Computed values

According to DFT-r2SCAN, TiNb2PtCu6 [P4mm] has a mass per unit volume of 9.830 g/cm^3, an average nearest-neighbor distance of 2.573 Å, an a of 2.768 Å, a lattice parameter c of 17.86 Å and a ⟨dNN⟩ (Pt site, 14-fold coordination) of 2.833 Å.